DFT results

BaSrGe2 (Pmc21), neutral Sr vacancy, 32-atom cell, from the pure elements
functional: HSE06
remark: doubtful: it includes the strain energy of another functional's geometry
formation enthalpy: 1.93 eV

K2YScTe8 (No. 89)
functional: sX-LDA
calculated energy band gap: 0.21 eV

La4GeAs2 (No. 122), substitutional indium on the germanium site (InGe), 1 out of 4
functional: LDA
remark: doubtful: it includes the strain energy of another functional's geometry
substitution energy: 1.16 eV

Pd7AlGe2 (I4/mmm)
functional: LDA
remark: doubtful: it includes the strain energy of another functional's geometry
E_f: -0.52 eV atom⁻¹

WSnS4 (No. 8), substitutional tantalum on the tungsten site (TaW), 1 out of 6
functional: r2SCAN+rVV10
DOS within ~0.4 eV of EF: 0.306 states/eV per atom

Ti5TaAl6 (Cmmm), neutral Al-on-Ti antisite (next to 8 Al, 1 Ta and 3 Ti), 36-atom cell
functional: optB88-vdW
DOS within ~0.4 eV of EF: 0.735 states/eV per atom

Zr2CoSi (No. 26)
functional: PBEsol
volume per atom: 16.8 Å³ per atom

diiron silicide (No. 164), substitutional antimony on the silicon site (SbSi), 1 out of 12
functional: HSE06
remark: doubtful: it includes the strain energy of another functional's geometry
substitution energy: 1.47 eV